Calculations on neutral V_{Ni} in NiPtCoFe₃ in P3m1 (36-atom cell, from the pure elements) with PET-OMat-S (machine-learned potential) yield a defect formation enthalpy ΔHf of 1.12 eV.